Calculated properties

Fe7 O20 P4 (P-1, No. 2) / r²SCAN+U / maximum on-site magnetic moment 4.02 μ_B / volume magnetization μ_0M 0.13 T / min(E_non-FM) − E_FM -98 meV per magnetic atom
Y3GaO (Cmcm) / r²SCAN / maximum on-site magnetic moment 0.11 μ_B / volume magnetization μ_0M 0.00 T / magnitude of the spin polarisation P at the Fermi energy 0.00 %
cesium platinum oxide CsPt4O8 (C2/m, No. 12) / HSE06 / maximum on-site magnetic moment 0.49 μ_B / volume magnetization μ_0M 0.00 T / min(E_non-FM) − E_FM -6 meV per magnetic atom
Mn2 Na3 O6 Sb1 (C2/m, No. 12) / r²SCAN+U / maximum on-site magnetic moment 4.26 μ_B / volume magnetization μ_0M 0.00 T / min(E_non-FM) − E_FM -19 meV per magnetic atom